Simulation summary

r2SCAN+rVV10 gives tetragonal GaAgSi₂As₄ [I-4, #82] a net spin moment of 0.0 μB/atom.

r2SCAN predicts that Sr2Pd2Ge [Fdd2] has a net spin moment of 0.0 μB/atom.

r2SCAN predicts that ZnIr2Se4 [Fd-3m] has a net spin moment of 0.0 μB/atom.

r2SCAN+rVV10 predicts that orthorhombic MnCs₄S₄ [Immm, #71] has a net spin moment of 0.0 μB/atom.

r2SCAN+rVV10 predicts that hexagonal NiRb₂Cl₆ [P6₃mc, #186] has a net spin moment of 0.0 μB/atom.

r2SCAN predicts that orthorhombic AlRuMn [Cmmm, #65] has a net spin moment of 0.0 μB/atom.

r2SCAN+rVV10 gives tetragonal CrBeHgF₄ [P4₂/mmc, #131] a net spin moment of 0.0 μB/atom.

PBE predicts that rhombohedral Si₉H [R-3m, #166] has a net spin moment of 0.0 μB/atom.

r2SCAN+U gives Mn(OH)F [Pmn21] a net spin moment of 0.0 μB/atom.

r2SCAN gives triclinic TcP₄ [P-1, #2] a net spin moment of 0.0 μB/atom.

r2SCAN predicts that hexagonal EuCaAs₂ [P-6m2, #187] has a net spin moment of 1.7 μB/atom.

r2SCAN gives hexagonal AlPd₃Ti₃Si₂ [P-62m, #189] a net spin moment of 0.0 μB/atom.

r2SCAN+U predicts that hexagonal WMnCs₂O₆ [P-6m2, #187] has a net spin moment of 0.0 μB/atom.

r2SCAN gives rhombohedral Co₁₄Mn₃Y₂ [R-3m, #166] a net spin moment of 1.7 μB/atom.

r2SCAN predicts that orthorhombic Rb₂GaB₅O₁₀·4H₂O [C222₁, #20] has a net spin moment of 0.0 μB/atom.

r2SCAN predicts that monoclinic Ta₂LuTlO₈ [C2, #5] has a net spin moment of 0.0 μB/atom.

HSE06 gives tetragonal ZnLi₂SiS₄ [I-42m, #121] a net spin moment of 0.0 μB/atom.

r2SCAN+rVV10 gives rhombohedral magnesium indium sulfide [R-3m, #166] a net spin moment of 0.0 μB/atom.

PBE gives ScMnCo2 [Fm-3m] a net spin moment of 1.1 μB/atom.

r2SCAN predicts that pyrite-type osmium ditelluride has a net spin moment of 0.0 μB/atom.

r2SCAN+U gives monoclinic VCrO₃F [P2₁, #4] a net spin moment of 0.7 μB/atom.

PBE+U predicts that monoclinic Fe₄Ac₃LaO₁₂ [Pm, #6] has a net spin moment of 0.0 μB/atom.

PBE predicts that cubic Os₃Ti [Pm-3m, #221] has a net spin moment of 0.0 μB/atom.

r2SCAN gives CsCo2O4 [I-4] a net spin moment of 0.1 μB/atom.